formula & case & method & remark & result \\
\hline
P63mc 4H-SiC with 6.25% V occupancy of the Si sublattice (3.0×10²¹ cm⁻³) & periodic array of neutral dopants, site beside 4 C (quasi-cubic), at the undoped r2SCAN lattice, no spin-orbit coupling & LAK on r²SCAN geometries & not checked against measurements & computed second-lowest majority-spin impurity band in the forbidden gap, mean energy relative to the valence band edge 1.85 eV; computed lower edge of the second-lowest majority-spin in-gap impurity band relative to the valence band maximum 1.52 eV; computed maximum energy of the second-lowest majority-spin in-gap impurity band above the VBM 2.01 eV; occupation of the second majority-spin in-gap impurity band counted up from the lowest 11 %; V character of the second-lowest majority-spin impurity band in the band gap 83 %; projection of the second-lowest majority-spin in-gap impurity band onto the atoms adjacent to V 5 % \\
4H-SiC (space group P6₃mc) with 0.781% of the C atoms replaced by Bi (3.8×10²⁰ cm⁻³) & periodic supercell, dopant charge state q = 0, h site next to 4 Si, undoped r2SCAN cell parameters, site point group 3m, SOC not included & LAK on r²SCAN geometries & not checked against measurements; another form is close in energy, and other methods may prefer it; its carriers are neither clearly free nor bound & computed second-lowest majority-spin impurity band in the forbidden gap, mean energy relative to the valence band edge 2.91 eV; computed lower edge of the second-lowest majority-spin in-gap impurity band relative to the valence band maximum 2.51 eV; computed maximum energy of the second-lowest majority-spin in-gap impurity band above the VBM 3.21 eV; occupation of the second majority-spin in-gap impurity band counted up from the lowest 78 %; Bi character of the second-lowest majority-spin impurity band in the band gap 6 %; projection of the second-lowest majority-spin in-gap impurity band onto the atoms adjacent to Bi 19 % \\
4H-SiC (space group P6₃mc) with 1.56% of the Si atoms replaced by Mn (7.6×10²⁰ cm⁻³) & periodic supercell, dopant charge state q = 0, k site next to 4 C, undoped r2SCAN cell parameters, site point group 3m, SOC not included & LAK on r²SCAN geometries & not checked against measurements; another form is close in energy, and other methods may prefer it & computed second-lowest majority-spin impurity band in the forbidden gap, mean energy relative to the valence band edge 1.67 eV; computed lower edge of the second-lowest majority-spin in-gap impurity band relative to the valence band maximum 1.59 eV; computed maximum energy of the second-lowest majority-spin in-gap impurity band above the VBM 1.75 eV; occupation of the second majority-spin in-gap impurity band counted up from the lowest 0.0 %; Mn character of the second-lowest majority-spin impurity band in the band gap 54 %; projection of the second-lowest majority-spin in-gap impurity band onto the atoms adjacent to Mn 23 % \\
InP:Ti (F-43m, N_Ti = 6.1×10²⁰ cm⁻³, 3.12% of In sites) & periodic neutral dopants, r2SCAN+rVV10 lattice of the undoped material, dopant site symmetry -42m, SOC not included & TASK on r²SCAN geometries & not checked against measurements; another form is close in energy, and other methods may prefer it & computed second-lowest majority-spin impurity band in the forbidden gap, mean energy relative to the valence band edge 1.52 eV; computed lower edge of the second-lowest majority-spin in-gap impurity band relative to the valence band maximum 1.48 eV; computed maximum energy of the second-lowest majority-spin in-gap impurity band above the VBM 1.55 eV; occupation of the second majority-spin in-gap impurity band counted up from the lowest 0.0 %; Ti character of the second-lowest majority-spin impurity band in the band gap 79 %; projection of the second-lowest majority-spin in-gap impurity band onto the atoms adjacent to Ti 3 % \\